Relaxed structures from a DFT study of Co substituting for Ni at the Σ7 (321)[-111] symmetric tilt grain boundary in CsCl-type NiAl

They can include metastable forms and reference structures, such as a clean host or a free molecule. Learned potentials proposed many of the starting structures, and made any amorphous part.

A bicrystal and its third vector (Al102CoNi101, net moment 1.3 μB), relaxed in r2SCAN:
204
Lattice="8.267 -6.1864 0.0028 6.6136 6.1864 0.0002 0.0054 -0.0049 26.4934" pbc="T T T"
Ni 4.89 -1.065 0.621
Ni 9.85 -1.066 0.626
Al 2.415 -1.023 0.624
Al 7.375 -1.023 0.626
Al 12.335 -1.023 0.629
Ni 6.543 5.121 0.621
Al 7.398 -4.946 1.085
Al 4.091 1.24 1.081
Al 9.051 1.241 1.086
Ni 1.608 1.284 1.194
Ni 6.567 1.285 1.195
Ni 11.528 1.286 1.192
Ni 6.433 -2.782 2.075
Ni 11.393 -2.783 2.076
Al 3.998 -2.746 2.139
Al 8.958 -2.746 2.14
Al 5.651 3.44 2.139
Ni 8.086 3.404 2.074
Al 0.768 -0.504 2.798
Ni 3.264 -0.472 2.776
Al 5.727 -0.504 2.799
Ni 8.223 -0.473 2.778
Al 10.688 -0.504 2.803
Ni 13.185 -0.473 2.781
Ni 8.145 -4.515 3.528
Ni 4.838 1.672 3.527
Ni 9.798 1.673 3.528
Al 2.371 1.669 3.558
Al 7.331 1.669 3.557
Al 12.291 1.669 3.558
Al 7.343 -2.291 4.321
Al 12.304 -2.291 4.323
Al 8.997 3.896 4.32
Ni 4.877 -2.298 4.365
Ni 9.838 -2.299 4.369
Ni 6.532 3.888 4.364
Ni 1.578 -0.086 5.072
Al 4.054 -0.083 5.093
Ni 6.538 -0.086 5.073
Al 9.015 -0.083 5.093
Ni 11.498 -0.087 5.077
Al 13.975 -0.083 5.097
Ni 6.527 -4.063 5.862
Al 9.004 -4.077 5.866
Ni 3.22 2.124 5.862
Al 5.697 2.11 5.863
Ni 8.18 2.124 5.86
Al 10.657 2.109 5.863
Ni 3.248 -1.872 6.609
Al 5.719 -1.851 6.637
Ni 8.208 -1.871 6.61
Al 10.68 -1.851 6.642
Ni 4.901 4.315 6.609
Al 7.372 4.335 6.637
Al 2.369 0.353 7.349
Ni 8.141 -5.845 7.404
Ni 4.835 0.343 7.404
Ni 9.794 0.343 7.403
Al 7.329 0.354 7.35
Al 12.289 0.352 7.35
Al 7.355 -3.626 8.149
Al 9.008 2.56 8.149
Ni 4.875 -3.587 8.193
Ni 9.834 -3.587 8.197
Al 4.048 2.561 8.15
Ni 6.527 2.601 8.195
Ni 6.61 -1.425 8.912
Ni 11.57 -1.425 8.921
Ni 8.264 4.759 8.911
Al 4.089 -1.394 8.969
Al 9.05 -1.393 8.971
Al 5.742 4.792 8.97
Al 8.966 -5.458 9.639
Al 5.659 0.729 9.637
Al 10.618 0.731 9.635
Ni 3.12 0.782 9.602
Ni 8.08 0.783 9.602
Ni 13.039 0.783 9.602
Ni 8.226 -3.157 10.412
Ni 4.919 3.028 10.416
Ni 9.878 3.029 10.413
Al 5.741 -3.055 10.489
Al 10.703 -3.059 10.49
Al 7.394 3.135 10.491
Al 2.51 -1.019 11.417
Al 7.471 -1.018 11.417
Al 12.436 -1.018 11.424
Al 7.385 -4.985 11.723
Al 4.077 1.2 11.728
Al 9.037 1.206 11.727
Ni 1.606 1.25 11.728
Ni 6.567 1.252 11.728
Ni 11.524 1.251 11.728
Ni 5.079 -0.951 11.89
Ni 10.038 -0.951 11.871
Ni 6.733 5.238 11.906
Ni 6.631 -2.978 12.796
Ni 11.587 -2.974 12.798
Al 4.096 -2.94 12.765
Al 9.059 -2.939 12.76
Al 5.752 3.242 12.766
Ni 8.277 3.215 12.805
Ni 8.33 -5.109 13.867
Al 2.536 1.018 13.872
Al 7.502 1.021 13.871
Al 12.464 1.017 13.867
Ni 5.03 1.066 13.868
Ni 9.988 1.066 13.866
Al 5.827 -1.243 14.335
Al 10.784 -1.241 14.337
Ni 3.35 -1.28 14.45
Ni 8.31 -1.287 14.446
Ni 13.258 -1.301 14.448
Al 7.484 4.96 14.356
Ni 6.786 -3.406 15.318
Ni 3.473 2.765 15.327
Ni 8.446 2.78 15.323
Al 9.226 -3.44 15.39
Al 5.921 2.744 15.388
Al 10.879 2.745 15.384
Co 1.711 0.505 16.05
Ni 6.654 0.47 16.024
Al 9.153 0.504 16.046
Ni 11.621 0.473 16.023
Al 14.121 0.5 16.045
Al 4.193 0.5 16.05
Al 2.586 -1.662 16.804
Ni 5.084 -1.68 16.776
Al 7.549 -1.671 16.803
Ni 10.039 -1.667 16.781
Al 12.506 -1.671 16.809
Ni 6.736 4.514 16.782
Al 5.882 -3.901 17.566
Ni 8.351 -3.896 17.612
Al 2.578 2.291 17.577
Ni 5.053 2.309 17.616
Al 7.539 2.288 17.569
Ni 10.001 2.302 17.612
Al 0.908 0.081 18.345
Ni 3.384 0.085 18.326
Al 5.87 0.081 18.339
Ni 8.345 0.084 18.32
Al 10.826 0.084 18.341
Ni 13.299 0.084 18.323
Al 4.226 -2.114 19.109
Ni 6.711 -2.139 19.097
Al 9.186 -2.112 19.113
Ni 11.659 -2.125 19.114
Al 5.878 4.077 19.116
Ni 8.353 4.054 19.115
Al 7.51 -4.34 19.889
Ni 9.98 -4.317 19.875
Al 9.163 1.846 19.886
Al 4.203 1.853 19.889
Ni 6.674 1.87 19.859
Ni 11.635 1.869 19.858
Al 2.592 -0.356 20.601
Al 7.549 -0.359 20.596
Al 12.513 -0.355 20.603
Ni 5.076 -0.34 20.637
Ni 10.047 -0.345 20.654
Ni 6.744 5.843 20.653
Al 5.876 -2.56 21.394
Ni 8.358 -2.604 21.444
Al 10.836 -2.561 21.405
Ni 5.05 3.585 21.443
Al 7.528 3.622 21.402
Ni 10.008 3.583 21.439
Ni 6.62 -4.762 22.166
Al 9.138 -4.796 22.229
Ni 3.311 1.424 22.17
Al 5.833 1.389 22.218
Ni 8.274 1.421 22.162
Al 10.794 1.392 22.219
Ni 1.844 -0.784 22.852
Ni 6.806 -0.784 22.851
Ni 11.765 -0.782 22.856
Al 4.267 -0.736 22.879
Al 9.225 -0.733 22.884
Al 5.918 5.452 22.885
Al 7.488 -3.128 23.735
Ni 5.006 -3.032 23.662
Ni 9.965 -3.034 23.668
Al 4.182 3.059 23.734
Al 9.142 3.056 23.734
Ni 6.656 3.15 23.665
Al 2.453 1.014 24.672
Al 7.415 1.013 24.666
Al 12.373 1.015 24.668
Ni 3.361 -1.253 24.975
Ni 8.323 -1.256 24.979
Ni 13.281 -1.253 24.982
Al 5.848 -1.207 24.974
Al 10.808 -1.206 24.979
Al 7.501 4.978 24.975
Ni 8.156 -5.238 25.111
Ni 9.808 0.948 25.116
Ni 4.852 0.951 25.099
Al 9.134 -3.251 26.016
Ni 6.605 -3.218 26.045
Al 5.827 2.935 26.012
Al 10.787 2.937 26.01
Ni 3.299 2.968 26.042
Ni 8.258 2.967 26.043

A bicrystal and its third vector (Al34CoNi33, net moment 1.3 μB), relaxed in r2SCAN:
68
Lattice="4.9602 0 0.003 1.6534 6.1864 -0.0023 0.0159 -0.0141 26.5118" pbc="T T T"
Ni 1.59 5.117 0.624
Al 4.075 5.158 0.628
Al 4.1 1.235 1.079
Ni 1.616 1.281 1.194
Ni 3.134 3.397 2.075
Al 5.659 3.436 2.141
Al 2.431 5.677 2.8
Ni 4.927 5.71 2.777
Ni 4.847 1.667 3.528
Al 2.379 1.664 3.559
Al 4.045 3.891 4.322
Ni 1.579 3.883 4.368
Ni 3.239 6.096 5.075
Al 5.716 6.098 5.096
Al 0.745 2.104 5.866
Ni 3.228 2.118 5.863
Al 2.421 4.33 6.64
Ni 4.909 4.31 6.612
Al 2.376 0.349 7.353
Ni 4.842 0.337 7.409
Ni 1.577 2.593 8.201
Al 4.057 2.555 8.153
Ni 3.314 4.754 8.913
Al 5.751 4.787 8.974
Al 0.707 0.722 9.642
Ni 3.128 0.78 9.606
Ni 4.927 3.023 10.417
Al 2.444 3.131 10.499
Al 4.173 5.163 11.42
Ni 1.616 1.248 11.733
Al 4.087 1.197 11.732
Ni 1.783 5.233 11.921
Ni 3.33 3.204 12.81
Al 5.759 3.238 12.772
Al 2.55 0.999 13.876
Ni 5.04 1.063 13.874
Al 2.532 4.945 14.365
Ni 5.002 4.876 14.469
Ni 3.481 2.752 15.335
Al 0.971 2.732 15.396
Co 1.728 0.49 16.058
Al 4.217 0.487 16.057
Ni 1.79 4.502 16.798
Al 4.252 4.508 16.815
Al 2.599 2.271 17.588
Ni 5.075 2.291 17.627
Ni 3.404 0.068 18.337
Al 0.931 0.067 18.358
Ni 3.424 4.027 19.12
Al 5.904 4.059 19.133
Al 4.227 1.831 19.908
Ni 1.739 1.853 19.888
Al 4.266 5.811 20.617
Ni 1.797 5.829 20.657
Al 2.595 3.611 21.419
Ni 5.076 3.568 21.461
Al 0.895 1.372 22.242
Ni 3.336 1.407 22.186
Ni 3.526 5.389 22.875
Al 5.946 5.434 22.9
Ni 1.723 3.132 23.684
Al 4.207 3.044 23.752
Al 2.483 0.995 24.688
Ni 5.045 4.914 24.999
Al 2.569 4.96 24.996
Ni 4.883 0.935 25.106
Al 0.895 2.916 26.031
Ni 3.327 2.946 26.061
